Simulation summary

compound, space group, theory, rigidity modulus [GPa], elastic modulus (E) [GPa]
SrCa3Sb4S8F4, P1, r2SCAN+rVV10, 16, 42
V2BC, Cmcm, r2SCAN, 194, 474
AlHCl2, Immm, r2SCAN+rVV10, 23, 56
Zn7Mn9S16, P-4, r2SCAN, 24, 64